Calculated properties

- intermetallic Fe3Ga2, (10-11) slab, thickness of about 8 Å, with substitution of the outermost Fe by Cu: DFT (PBEsol) D(E) averaged from about 0.2 eV below to about 0.2 eV above EF 0.739 states/eV per atom, spin polarization around the Fermi energy -31.10 %, largest local magnetic moment (spin contribution) 2.054 μ_B
- Ta3Ge2 (tantalum germanide) [P4/mbm], (100) surface, 3.4 Å thick layer: optPBE-vdW D(E) averaged from about 0.2 eV below to about 0.2 eV above EF 1.067 states/eV per atom
- Sc3P (scandium phosphide) [Pnma], (010) surface, 12.4 Å thick layer: HSE06 hybrid DFT D(E) averaged from about 0.2 eV below to about 0.2 eV above EF 0.720 states/eV per atom
- intermetallic Sc2Pd3Al [P-3m1]: r2SCAN meta-GGA ΔEf -0.95 eV/atom
- Ca2TiNi3As4 (calcium titanium nickel arsenide) [C222], Pb_As center (site 3 of 3), 1 out of 12: PBEsol+DMFT largest long-lived d-shell local moment in the paramagnetic state 0.187 μ_B, largest instantaneous d-shell moment m_inst 1.654 μ_B
- Hf8InGa3C4 [Imm2]: r2SCAN meta-GGA mean In–neighbor distance (12 nearest neighbors) 3.165 angstrom
- Na3CoO2 (sodium cobalt oxide) [P42/mnm]: r2SCAN+rVV10 magnetization M 0.33 μB per atom
- intermetallic TiAu2 [I4/mmm], Fe_Ti center, 1 out of 9: PET-OMat-S (machine-learned potential) substitution energy 1.87 eV
- cobalt pyrophosphate [C2/m], (110) surface, 5.0 Å thick layer: DFT (PBEsol) largest local magnetic moment (spin contribution) 2.494 μ_B
- RuNiGe4 (ruthenium nickel germanide) [Fmmm]: GAM D(E) averaged from about 0.4 eV below to about 0.4 eV above EF 0.420 states/eV per atom
- intermetallic Mg2Ag2In [P4/mbm], Zn_In center, 1 out of 6: PET-OMAD-S (machine-learned potential) substitution energy 0.46 eV
- Zr6Ru5Pd [Immm], (001) surface, 6.9 Å film: HSE06 hybrid DFT vacuum work function 4.26 eV
- In5GaSe4S2 [P3m1], neutral Ga_i center, relative to the pure elements, supercell of 36 atoms: HSE06+D3(BJ) (remark: doubtful: it includes the strain energy of another functional's geometry) formation energy E_f 1.65 eV
- copper aluminate [I41/amd], Sn_Cu center, 1 out of 4: rev-vdW-DF2 D(E) averaged from about 0.4 eV below to about 0.4 eV above EF 0.404 states/eV per atom, spin polarization around the Fermi energy -45.84 %, net spin magnetization integrated over the cell 1.03 μ_B, largest local magnetic moment (spin contribution) 0.303 μ_B
- intermetallic Ti4Ru5Ga [P4/mmm]: PET-OMat-S (machine-learned potential) ΔEf -0.69 eV/atom
- Hg3Zn2Se2Te3 [Cm]: r2SCAN meta-GGA volume per atom 29.9 Å³/atom
- intermetallic TaW6 [R-3], (10-10) surface, 6.8 Å thick layer: HSE06 hybrid DFT vacuum work function 4.63 eV
- bridgmanite (MgSiO3) [Pnma], As substituting for Mg, 1 in 8: HISS calculated E_gap (HOMO-LUMO) 3.094 eV, net spin magnetization integrated over the cell 1 μ_B, largest local magnetic moment (spin contribution) 0.295 μ_B
- intermetallic Hf2Ni9Sn [P4/mmm], neutral V_Ni center (site 1 of 4), relative to the pure elements, supercell of 48 atoms: r2SCAN+rVV10 formation energy E_f 1.10 eV
- intermetallic BaGaAl [P-6m2], (11-20) surface, 8.9 Å thick layer: vdW-DF-C09 vacuum work function 2.51 eV
- intermetallic MgTaIr2 [P4/mmm], neutral Mg_Ir center, relative to the pure elements, supercell of 32 atoms: LAK (remark: doubtful: it includes the strain energy of another functional's geometry) formation energy E_f 1.64 eV
- Ca3NTe [R-3m], Br substituting for Te, 1 in 7: r2SCAN meta-GGA substitution energy 1.20 eV
- Nb3S4 (niobium sulfide) [P63/m], Ir_Nb center, 1 out of 12: HSE06 hybrid DFT D(E) averaged from about 0.4 eV below to about 0.4 eV above EF 0.265 states/eV per atom
- Ge3ZnO4 [Pm]: rVV10 ΔEf -1.28 eV/atom